## Cl-Si(100)(2×1) with one Si-Cl bond on each dimer atom, one impact of a neutral 50 eV Xe atom, polar angle 0°, aim 0.1 Å from highest Si, trajectory clearing Cl at 1.9 Å above the top by 0.75 Å and Si at the top by 0.10 Å, T_slab = 0 K, depth origin at the host's highest atom, positive downward
r2SCAN molecular dynamics results
remark: one trajectory, not a mean
nearest-neighbor distance of the projectile at t = 55.3 fs: 2.80 angstrom
nearest-neighbor distance of the projectile at t = 182.7 fs: 2.73 angstrom
nearest-neighbor distance of the projectile at t = 365.7 fs: 2.93 angstrom
nearest-neighbor distance of the projectile at t = 560.7 fs: 2.96 angstrom
nearest-neighbor distance of the projectile at t = 812.7 fs: 4.27 angstrom